First-principles data

## tetragonal Be4CsAs3 (P4/mmm), uniaxial strain ε = -1.5% along [001]
PET-MAD-S 1.6 (machine-learned potential) results
total energy per atom referenced to zero strain: 0.839 meV/atom
uniaxial tensile stress (negative in compression): -0.972 GPa

## K4Ag3AuZr2S8 (C2), +0.8% uniaxial strain along [001]
HLE16 results
theoretical minimum direct band gap: 2.779 eV

## LiMgPdSn (P4222)
DFT-r2SCAN results
theoretical band-gap energy: 0.00 eV

## monoclinic NbBiBa2O6 (C2/m)
OFR2 results
E_f: -2.60 eV atom⁻¹